Computed values

UGeO₄ (No. 88), (0 0 1) surface, 11.0 Å slab; PBEsol+SOC; magnetic moment 0.27 μB per atom
SnPd₂Ti, slab model of the (110) surface, ≈9 Å thick, Pd → Fe substitution at the outermost Pd sites; PBEsol (remark: doubtful); magnetic moment 0.21 μB per atom